{"compound": "wurtzite AlN", "space_group": "No. 186", "system": "Ti–Zr defect pair (Ti_Al–Zr_Al), charge 0, spin 1, about Cs symmetry, nucleus: Al with 4 N at 1.88 to 1.92 Å, 3.0 Å from the atom with the most spin", "method": "r2SCAN on HSE06 geometries", "remark": "the ground state is unsure; the isotropic part lacks core polarization", "a_iso(²⁷Al) [MHz]": 9.08, "²⁷Al anisotropic hyperfine constant b (A∥ = a + 2b) [MHz]": 0.51}